PtNi3GeSi3 (space group Pm) by rVV10 -> formation energy -0.37 eV/atom
cubic perovskite yttrium orthoaluminate by PBEsol -> formation energy -3.34 eV/atom; vs experiment: YAlO3 (perovskite, Pnma): formation enthalpy = -1813.4 kJ/mol, or -3.7589 eV/atom (298 K)